First-principles data

With r2SCAN+rVV10, we obtain for SnAtCl (Pnma) a Sn 5s orbital occupancy per atom of 1.9, a tin 5s band centre (filled states only, valence band top at zero) of -5.28 eV, a Sn 5p orbital occupancy per atom of 1.6, an At 6p orbital occupancy per atom of 5.1, an astatine 6p band centre (filled states only, valence band top at zero) of -1.47 eV and a Cl 3p orbital occupancy per atom of 5.4.

With r²SCAN, we obtain for AuSn2As (R-3m) an Au 5d orbital occupancy per atom of 9.6, a centre of gravity of the occupied Au 5d states with respect to the Fermi energy of -4.82 eV, a Sn 5s orbital occupancy per atom of 1.7, a centre of gravity of the occupied Sn 5s states with respect to the Fermi energy of -6.77 eV, a Sn 5p orbital occupancy per atom of 2.3 and a centre of gravity of the occupied Sn 5p states with respect to the Fermi energy of -3.64 eV.

With r²SCAN, we obtain for AgPt2Pd4 (R-3m) a Pd 4d orbital occupancy per atom of 9.3, a centre of gravity of the occupied Pd 4d states with respect to the Fermi energy of -2.51 eV, a Pt 5d orbital occupancy per atom of 8.9, a centre of gravity of the occupied Pt 5d states with respect to the Fermi energy of -3.16 eV, an Ag 4d orbital occupancy per atom of 9.8 and a centre of gravity of the occupied Ag 4d states with respect to the Fermi energy of -4.45 eV.

With r²SCAN, we obtain for Mg2SbS (R-3m) a Sb 5s orbital occupancy per atom of 1.9, a centre of gravity of the occupied Sb 5s states with respect to the Fermi energy of -9.46 eV, a Sb 5p orbital occupancy per atom of 4.3, a centre of gravity of the occupied Sb 5p states with respect to the Fermi energy of -2.69 eV, a S 3p orbital occupancy per atom of 5.4 and a centre of gravity of the occupied S 3p states with respect to the Fermi energy of -4.70 eV.

With r²SCAN, we obtain for BiZnPd14 (P4/mmm) a Bi 6p orbital occupancy per atom of 2.9 and a centre of gravity of the occupied Bi 6p states with respect to the Fermi energy of -4.77 eV.

Calculations on Ba2Au3SnGe4 (P-4m2) with r²SCAN yield a Ba 5p orbital occupancy per atom of 6.0, a centre of gravity of the occupied Ba 5p states with respect to the Fermi energy of -13.62 eV, an Au 5d orbital occupancy per atom of 9.6, a centre of gravity of the occupied Au 5d states with respect to the Fermi energy of -4.91 eV, a Sn 5s orbital occupancy per atom of 1.5 and a centre of gravity of the occupied Sn 5s states with respect to the Fermi energy of -7.40 eV.

With r²SCAN, we obtain for Sn4Rh4Y3 (Immm) a Sn 5p orbital occupancy per atom of 2.8 and a centre of gravity of the occupied Sn 5p states with respect to the Fermi energy of -3.05 eV.

Calculations on MoNpBaO6 (C2) with r2SCAN+U yield a Mo 4d orbital occupancy per atom of 3.7, a molybdenum 4d band centre (filled states only, valence band top at zero) of -4.01 eV, an O 2p orbital occupancy per atom of 4.7 and an oxygen 2p band centre (filled states only, valence band top at zero) of -3.78 eV.

Calculations on Sn(SO4)2·2H2O (P2_1/c) with r2SCAN+rVV10 yield a Sn 5s orbital occupancy per atom of 0.6, a tin 5s band centre (filled states only, valence band top at zero) of -8.63 eV, a Sn 5p orbital occupancy per atom of 1.0, a tin 5p band centre (filled states only, valence band top at zero) of -6.15 eV, a H 1s orbital occupancy per atom of 0.4 and a hydrogen 1s band centre (filled states only, valence band top at zero) of -7.31 eV.

With r2SCAN+rVV10, we obtain for CsAg2BiS3 (P21/c) a Bi 6p orbital occupancy per atom of 2.2, a S 3p orbital occupancy per atom of 4.9 and a sulfur 3p band centre (filled states only, valence band top at zero) of -2.47 eV.

With r²SCAN, we obtain for AmOBr (P4/nmm) an Am 6d orbital occupancy per atom of 1.2, a centre of gravity of the occupied Am 6d states with respect to the Fermi energy of -4.13 eV, an Am 5f orbital occupancy per atom of 6.2, a centre of gravity of the occupied Am 5f states with respect to the Fermi energy of -0.86 eV, an O 2p orbital occupancy per atom of 4.7 and a centre of gravity of the occupied O 2p states with respect to the Fermi energy of -3.90 eV.

With r2SCAN+rVV10, we obtain for CuTl2LiTe2 (Ibam) a Tl 6s orbital occupancy per atom of 1.9, a thallium 6s band centre (filled states only, valence band top at zero) of -5.21 eV, a Tl 6p orbital occupancy per atom of 1.1, a Cu 3d orbital occupancy per atom of 9.8, a copper 3d band centre (filled states only, valence band top at zero) of -2.01 eV and a Te 5s orbital occupancy per atom of 1.7.